r2SCAN meta-GGA run on TaMoC (space group C2/m), Vac_C⁰, C-rich finished: formation energy = 2.23 eV